Simulation summary

Crystal  Space group  Method  Result
MgZr  Pmmn, #59  r²SCAN  cell volume per atom 23 Å3/atom
NiTi6N3  P2_1/m, #11  r²SCAN  CIE 1976 lightness 77; a* (CIELAB colour) 0.00; CIE 1976 b* coordinate 3; CIE 1976 a,b chroma 3
PdPtGe2  P-3m1, #164  r²SCAN  resistivity–mean free path product along the worst axis 14.2 ×10⁻¹⁶ Ω m²
KAgYBr6  C2, #5  r²SCAN+rVV10  enthalpy of formation -1.5 eV per atom
NbFeRuSn  F-43m  r²SCAN  4d-projected electron count per Nb site in the occupied bands 4.2; centre of gravity of the occupied Nb 4d states with respect to the Fermi energy -2.94 eV; 3d-projected electron count per Fe site in the occupied bands 6.9; centre of gravity of the occupied Fe 3d states with respect to the Fermi energy -2.20 eV; 4d-projected electron count per Ru site in the occupied bands 7.5; centre of gravity of the occupied Ru 4d states with respect to the Fermi energy -2.74 eV
Sr3PbH2  Cmcm, #63  r²SCAN+rVV10  calculated smallest direct gap including spin–orbit coupling (SOC) 0.18 eV
Ba4Sr4Ca3  C2/m, #12  r²SCAN  resistivity–mean free path product along the worst axis 106 ×10⁻¹⁶ Ω m²
C18H13FO2  P2_1, #4  r²SCAN+rVV10  enthalpy of formation -0.2 eV per atom